* MoF6 adsorbed on fluorinated bixbyite In2O3(111), with 3.4 bridging F per nm², coverage 0.56 per nm², intact: ωB97M-V//r2SCAN+rVV10 (remark: not checked against measurements; at best metastable, as a reacted form is lower in r2SCAN+rVV10; a bond of the surface opens) adsorption energy (negative if bound) -1.71 eV
* RuCl2(CO)3 on I-precovered (4.1 I/nm²) Ru/Si-terminated CsCl-type RuSi(110), 0.97 nm² of surface per periodic cell: rev-vdW-DF2 (remark: this method missed its lab check on clean surfaces) adsorption energy (negative if bound) -1.77 eV
* Rh(EtCp)(CO)2 adsorbed on Rh(111) precovered with 5.7 NH per nm², 1.57 nm² of surface per periodic cell: rev-vdW-DF2 (remark: this method missed its lab check on clean surfaces) adsorption energy (negative if bound) -2.46 eV
* SiCl4 on Si-terminated CoSi2(111) with 1.3 iPr-amd nm⁻² preadsorbed, 1.49 nm² cell, iPr-amd: N,N'-diisopropylacetamidinate: RPBE//rev-vdW-DF2 (remark: the same calculation in rev-vdW-DF2 missed its lab check on clean surfaces) adsorption energy (negative if bound) 0.27 eV
* AlH(CH3)Cl adsorbed on the Al-terminated Ni2Al3(10-11) surface: optB88-vdW//rev-vdW-DF2 (remark: the same calculation in rev-vdW-DF2 missed its lab check) adsorption energy (negative if bound) -2.35 eV, formation energy (against Al(s), CH4(g), HCl(g) and H2(g)) -2.59 eV
* Ru(CH2CHCH2)2(cod) adsorbed on Ru(0001) precovered with 7.5 CO per nm², 1.59 nm² cell, cod: 1,5-cyclooctadiene: RPBE//rev-vdW-DF2 (remark: the same calculation in rev-vdW-DF2 missed its lab check on clean surfaces) adsorption energy (negative if bound) 1.76 eV
* B2H6 adsorbed on bare wurtzite ZnO(10-10), coverage 0.75 per nm², intact: r2SCAN+rVV10 (remark: not checked against measurements; at best metastable, as a reacted form is lower in r2SCAN+rVV10) adsorption energy (negative if bound) -0.73 eV
* Si3H8 adsorbed on the CH2CHCH2-precovered (1.7 nm⁻²), Ni/Si-terminated NiSi(111) surface, 1.16 nm² of surface per periodic cell: rev-vdW-DF2 (remark: this method missed its lab check on clean surfaces) adsorption energy (negative if bound) -0.63 eV